DFT results

Crystal, Space group, Functional, B_0 [GPa]
TiIrRhGa, I-4m2, PET-OMAD-S (machine-learned potential), 216
ordered AlTlTe0.5Se1.5, P3m1, PBEsol, 49